Mn diffusion along the Σ13 (431)[-111] symmetric tilt grain boundary in fcc Cu
functional: RPBE
remark: the same calculation in r2SCAN missed its lab check
Mn_Cu–V_Cu pair migration barrier along [-111]: 1.21 eV
Mn_Cu–V_Cu pair migration barrier along [2-57]: 1.21 eV